First-principles data

crystal; case; method; closest bonding distance of adsorbate N to surface Mo [Å]
EtNH2 adsorbed on bare Mo(110); intact molecule, surface coverage 0.89 nm^-2; vdW-DF2; 2.39